Calculated properties

According to r2SCAN, TaCuTe2 (P21/m) has a ⟨dNN⟩ (Ta site, 9-fold coordination) of 2.917 Å.